BEEF-vdW predicts that a neutral Ta vacancy (site 1 of 2) in Ta3Nb5P8 in Amm2 (32-atom cell, from the pure elements) has a defect formation energy of 4.31 eV.
LDA predicts that the (010) surface of Li3AlGa2O6 in Cm (4.6 Å film) has an ionization energy of 6.43 eV.
PBEsol predicts that RhNi4Al5 in P4/mmm has a volume of 12.0 Å³/atom.
LDA gives monoclinic B1 Mg2 in C2/m a density of states within about 0.2 eV of the Fermi level of 0.316 states/eV per atom.
MACE-MPA-0 (machine-learned potential) gives BaSr2ReO6 in I4/m (remark: doubtful: the cell and its end members may not have kept one structure) an energy of mixing from Ba3ReO6 and Sr3ReO6 in the I4/m structure of 89.34 meV/atom.
r2SCAN predicts that the (101) surface of tetragonal Co4 Rh1 Ti5 in P4/mmm (11.5 Å film) (remark: doubtful: it includes the strain energy of another functional's geometry) has a surface energy of 2.74 J/m2.
PBEsol predicts that triclinic F8 Mg2 Ni1 Zn1 in P-1 has a volume of 11.2 Å³/atom.
PBEsol predicts that the neutral Bi vacancy (site 1 of 2) in rhombohedral Bi2 Ca1 O6 Ru1 in R3 (30-atom cell, from the pure elements) has a defect formation energy of 1.81 eV.
HSE06 gives a (110)-oriented film of Al2 Ni1 Rh1 (about 12 Å thick, with Ti for the outermost Al) a work function of 4.53 eV.
v2-sregTM predicts that the (001) surface of tetragonal Al1 Ta2 in I41/amd (6.5 Å film) has a calculated band gap of 0.00 eV. Measurements on bulk Al1 Ta2 (P42/mnm) find a band gap of 0 eV (metallic, no gap).
BEEF-vdW gives the (11-20) surface of rhombohedral Ag1 Al3 Ni1 in R3m (5.7 Å film) a density of states within about 0.2 eV of the Fermi level of 0.635 states/eV per atom.
PET-MAD-S 1.6 (machine-learned potential) predicts that orthorhombic C3 Ge5 Pb4 Si4 in Imm2 has an elastic Debye temperature of 240.9 K.
LDA predicts that the (110) surface of orthorhombic Ag1 Ba1 Se3 Y1 in Cmcm (12.1 Å film) (remark: doubtful: it includes the strain energy of another functional's geometry) has a surface energy of 0.78 J/m2.
PBEsol predicts that a neutral Mg-on-Ag antisite defect in rhombohedral Ag1 Mg1 Sr1 Zn1 in R3m (32-atom cell) has a density of states within about 0.4 eV of the Fermi level of 0.567 states/eV per atom.
PBEsol predicts that monoclinic Al2 As2 Ga4 N1 P3 in Pm has an energy of mixing from Ga6NP3As2 and Al6NP3As2 in the Pm structure of 4.575 meV/atom.
r2SCAN gives Al5NAs3Sb in Cm a lattice constant a of 20.42 Å, a lattice constant b of 3.884 Å and a lattice constant c of 5.435 Å.
PBEsol gives a Ba-for-Rb substitution in tetragonal Br2 F4 Rb2 Se1 in I4/mmm (1 in 8) a calculated widest gap near the Fermi level of 1.482 eV and a calculated gap between filled and empty levels of 0.000 eV.
PBEsol gives the (001) surface of Nb2Sn in I4/mmm (13.6 Å film) a work function of 3.85 eV.
PBEsol gives Ni substituting for Fe in FeRh4Si2 in R-3m (1 in 4) a substitution energy of -0.02 eV.
r2SCAN gives a Zr-for-Hf substitution in a sheet of hafnium disulfide (1 in 16) an ionization energy of 6.74 eV.
SevenNet-0 (machine-learned potential) gives a neutral P-on-Ag antisite defect in monoclinic Ag1 Au1 K4 P2 in C2/m (32-atom cell, from the pure elements) a defect formation energy of 0.33 eV.
PBEsol predicts that hexagonal N6 Nb1 Ta2 V3 in P-6 has a density of states within about 0.4 eV of the Fermi level of 0.273 states/eV per atom.
PBEsol predicts that the (110) surface of tetragonal Ca1 La1 Zn1 in I4mm (10.2 Å film) has a work function of 2.97 eV.
PBEsol predicts that Zr2Nb9 in C2/m has a density of states within about 0.4 eV of the Fermi level of 1.365 states/eV per atom.
WC gives the (110) surface of tetragonal As1 La2 P1 in P4/mmm (12.1 Å film) (remark: doubtful: it includes the strain energy of another functional's geometry) a surface energy of 0.71 J/m2.
vdW-DF-cx predicts that tetragonal Cd1 La1 Mg5 Y1 in P4/mmm has a density of states within about 0.4 eV of the Fermi level of 0.468 states/eV per atom.
PET-OMat-S (machine-learned potential) predicts that orthorhombic Al4 Cu1 Ni2 in Amm2 (remark: doubtful: the cell is unstable against strain in DFT) has a shear modulus (Hill average) of 34.31 GPa, a Young's modulus (Hill average) of 94.25 GPa, a Poisson's ratio (Hill average) of 0.373, a longitudinal speed of sound in a polycrystal of 5.757 km/s, a transverse speed of sound in a polycrystal of 2.587 km/s and an elastic Debye temperature of 366.0 K.
r2SCAN predicts that a neutral Al-on-Ga antisite in GaAl3N2As2 in Pm (32-atom cell, from the pure elements) has a defect formation energy of -1.06 eV.
r2SCAN gives Ge substituting for C (site 3 of 3) in Ag2CO3 in P-6 (1 in 6) a lattice constant a of 9.249 Å, a lattice constant c of 3.214 Å, a mean distance from the doped site to its 3 nearest neighbours of 1.698 Å and a change in volume per atom of 2.260 %.
rev-vdW-DF2 gives cubic Cu1 Pd1 Sc2 in Fm-3m a density of states within about 0.4 eV of the Fermi level of 0.763 states/eV per atom.
WC predicts that the (11-20) surface of hexagonal Au1 Cl2 K1 in P63/mmc (5.0 Å film) has an electron affinity of 1.87 eV.
PBEsol gives the (111) surface of cubic Br6 Rb2 Zr1 in Fm-3m (12.3 Å film) an electron affinity of 3.56 eV.